{"compound": "InGaZnO4 in a low-density amorphous state at 5.53 g/cm³", "system": "Ga atom (bonded to 4 O at 1.83 to 1.89 Å), defect-free, melt-quenched sample 2", "method": "r2SCAN", "remark": "such values missed their lab check; a learned potential made the glass", "⁷¹Ga NMR quadrupolar coupling parameter C_Q [MHz]": -15.9, "asymmetry parameter of the nuclear quadrupole interaction": 0.55}